We ran r²SCAN on Zn$_{5}$Cu$_{4}$ (I4/mmm) (external pressure of 4 GPa) and found that its lowest optical phonon at the zone centre (negative if imaginary) is 98.93 cm⁻¹.